1. arsenic selenide (As₂Se₃) (C2/m, #12), Sb incorporated on the As sublattice, 4i Wyckoff site, 3 Se neighbours, mean distance 2.47 Å, most favourable growth conditions, Δμ_Sb = -0.41 eV and Δμ_As = 0 eV relative to the elemental phases: r2SCAN+rVV10 with HSE06 band edges (remark: not checked against measurements) defect formation energy of the 0 charge state for E_F at the valence band edge 0.00 eV, ΔH_f (E_F = E_VBM + E_g/2) 0.00 eV
2. single Cu atom on a pristine 2D InSe sheet, one monolayer thick and freestanding: HSE06+rVV10 on r2SCAN+rVV10 geometries (remark: not checked against measurements; may not be converged; a trap on the path costs more to leave) permeation barrier across the sheet, referenced to the landing site 0.14 eV
3. bare (111)-oriented iridium surface, Ge atom (in GeH3; bonded to 3 H, and to Ir of the surface) of the adsorbed product of the step GeH4 → GeH3* + H*, surface coverage 0.98 nm⁻²: r2SCAN ΔSCF on r2SCAN+rVV10 geometries (remark: not checked against measurements; a 3p hole stands in for the 3d one; the product may have lower forms) XPS chemical shift of Ge 3d5/2 vs. Ge bonded to 4 H in GeH₄(g) (adsorbate-free surface work function added) -2.69 eV, initial-state (IS) shift of the Ge 3d5/2 core-electron binding energy from that of Ge attached to 4 H in gaseous GeH₄, corrected by adding the adsorbate-free surface's work function 0.39 eV, screening contribution ΔE_scr to the Ge 3d5/2 XPS shift from Ge with 4 H nearest neighbours in GeH₄ vapour, after adding the surface's pre-adsorption work function -3.08 eV
4. neutral F atom interacting with a neutral Na atom in vacuum, lowest potential curve found, separated-atom asymptote set to zero: scalar-relativistic CCSD(T) (remark: not checked against measurements; less sure, as one determinant describes the pair poorly) pair potential V(r) at r = 0.125 Å 5308.7 eV
5. polar orthorhombic (Pca21) Hf₀.₅Zr₀.₅O₂ with Cd on 9.38% of the cation sites and compensating vacancies on 4.69% of the O sites, no applied stress, one SQS realization with cell contents Zr₁₅Hf₁₄Cd₃O₆₁: r2SCAN+rVV10 (remark: the polar phase is strongly distorted; a more distorted form of the stress-free polar phase is lower) average Born effective charge of Cd 2.55 e, average Born effective charge of Hf 5.19 e, average Born effective charge of Zr 5.31 e, average Born effective charge of O -2.62 e
6. the gas-phase silylation Al(CH3CH(CH3)O)(CH3)2 + SiH4 → Al(CH3CH(CH3)O)(SiH3)(CH3) + CH4: transition-state theory with Eckart tunneling on PW6B95-D3(BJ)//ωB97X-D3(BJ) (remark: not checked against measurements) log₁₀[k_∞(100 °C)/(cm³ molec⁻¹ s⁻¹)] -33.1, log₁₀[k_∞(200 °C)/(cm³ molec⁻¹ s⁻¹)] -29.1, log₁₀[k_∞(300 °C)/(cm³ molec⁻¹ s⁻¹)] -26.4, log₁₀[k_∞(400 °C)/(cm³ molec⁻¹ s⁻¹)] -24.4
7. third transition state in the aqueous cleavage of the B-O bond of B(OH)2-OPO(OH)2 (a cluster model of borophosphosilicate glass) by water (helped by H3PO4), 3 further explicit waters, etchant at 1 mol/L, associative path; at this point: B-O breaks: B3LYP-D4/C-PCM B–O distance to the leaving group 1.878 angstrom, absolute value of the imaginary frequency 196 cm^-1
8. CoSi2 (Fm-3m), fluorite-type structure, under a constant hydrostatic pressure of 8 GPa, in tension along [111], other stresses relaxed, stress and strain counted from the hydrostatic state: RPBE true stress at 1% elongation 2.33 GPa, true stress at 2.5% elongation 5.50 GPa, true stress at 5% elongation 9.78 GPa, true stress at 7.5% elongation 11.8 GPa, true stress at 8.8% elongation 12.0 GPa, true stress at 9.4% elongation 12.0 GPa
9. wurtzite GaN doped with 16.7% Sc on the cation sites, with the dopants aligned in continuous columns along the c axis, no applied stress, Ga₄₀Sc₈N₄₈ supercell, polarization reversed uniformly by way of the layered hexagonal phase: LDA (remark: not checked against measurements) barrier height for polarization switching 330.9 meV per formula unit, ΔE between final and initial polarization states, E_final − E_initial, with dopants kept on their original sites -0.1 meV per formula unit
10. an interstitial N2 molecule in amorphous Ga2O3, charge 0, as an N2 molecule, with N bonded to no metal, and N bonded to no metal: r²SCAN (remark: a learned potential made the glass) nitrogen–nitrogen bond length 1.092 angstrom, highest harmonic vibrational frequency of the defect atoms (host fixed) 2410 cm^-1, avg. Bader charge per atom of that N -0.04 e
11. first transition state in the aqueous cleavage of the Si-Si bond of SiH2(SiH3)-SiH3 (a cluster model of silicon) by OH⁻, 3 further explicit waters, etchant at 1 mol/L, associative path; at this point: Si-O forms: ωB97M-V/SMD//B3LYP-D4 Wiberg bond index (WBI) for the Si-Si bond to the departing group 0.99, q_IAO(central Si) 0.30 e, IAO partial charge of the leaving silicon atom 0.38 e, Si-O Wiberg bond order (forming bond) 0.19
12. beta-silicon nitride, Pd incorporated on the Si sublattice, total magnetization (μB): 1 for q = +1, 2 for q = 0: HSE06 (remark: the spin is unsure; such energies were too low in their lab check) E_em for electron capture at q = +1 (vertical, if radiative) 4.77 eV, vertical photoionization energy for hole emission from charge state +1 1.00 eV
13. reaction Ru(C6H6)(tmm)(g) + 11 O3(g) → Ru(s) + C6H6(g) + 4 CO2(g) + 11 O2(g) + 3 H2O(g), tmm: trimethylenemethane: RPBE//rev-vdW-DF2 (remark: this method missed its lab check, putting depositions too far uphill) reaction energy (electronic) -40.57 eV, ΔG_rxn (200 °C, each gas at 1 bar) -45.20 eV, ΔG_rxn (300 °C, each gas at 1 bar) -46.21 eV, ΔG_rxn (400 °C, each gas at 1 bar) -47.20 eV
14. exit-channel complex of the protolysis Ir(CH₂CHCH₂)(CO)₃(g) + HCOOH(g) → Ir(HCOO)(CO)₃(g) + CH₃CHCH₂(g), total electron spin 0: PBE0-D3(BJ)//ωB97X-D3(BJ) (remark: not checked against measurements) H − H(separated reactants) at 298 K -58.5 kJ mol⁻¹
15. monoclinic P21/c Hf₀.₅Zr₀.₅O₂ with 6.25% cation-site Sr doping and 3.12% of O sites vacant for charge compensation, no applied stress, one SQS realization with cell contents Hf₁₅Zr₁₅Sr₂O₆₂: HSE06 (remark: not checked against measurements) calculated band gap (counting any defect levels) 5.39 eV
16. amorphous In-Zn oxide (In:Zn = 5:1), O atom (neighbours In at 2.12 Å (which has 5 O), In at 2.23 Å (6 O), In at 2.40 Å (6 O), In at 2.43 Å (6 O); 1.73 Å from the defect) at an O vacancy holding one H (charge +1; as H on metal; the missing O was bonded to 4 In; nearest metals In at 2.2 Å, In at 2.3 Å, In at 2.5 Å, In at 2.7 Å and Zn at 2.9 Å): r²SCAN (remark: not checked against measurements; a learned potential made the glass; without the cell's charged background, about 0.2 eV higher per unit of positive charge; with the core hole its sign may differ) initial-state chemical shift of the O 1s binding energy from its mean in the defect-free film 0.37 eV, ΔE_B(O 1s, initial state) with respect to the same site in the defect-free cell 0.51 eV